Calculated properties

Task: estimate the harmonic transition-state theory on RPBE//rev-vdW-DF2 result for CH₃CH₂OH* → CH₂CH₂OH* + H* on Rh(111) with 2.5 Me-amd per nm² (1.57 nm² cell, Me-amd: N,N'-dimethylacetamidinate) (remark: the reactant is unbound in this method, so this means little).
Answer: log10 of the forward rate constant in s⁻¹ (200 °C) 1.8, log10 of the forward rate constant in s⁻¹ (300 °C) 3.6 and log10 of the forward rate constant in s⁻¹ (400 °C) 4.9

Q: What does harmonic transition-state theory on rev-vdW-DF2 give for the reaction Ni(dmap)2* → Ni(CH3N(CH3)CH2C(CH3)O)(dmap)* + H* on Al/Ni-terminated NiAl(110) precovered with 1.8 CH3CH(CH2)CH3 per nm² (1.64 nm² cell, dmap: 1-dimethylamino-2-propoxide) (remark: this method missed its lab check on clean surfaces' barriers; the barrier may be far too high, as the path may not begin at the reactant's lowest pose; may be too fast, as any rise to the separated fragments isn't counted)?
A: The log10 of the forward rate constant in s⁻¹ (200 °C) is -1.5, the log10 of the forward rate constant in s⁻¹ (300 °C) is 1.0 and the log10 of the forward rate constant in s⁻¹ (400 °C) is 2.8.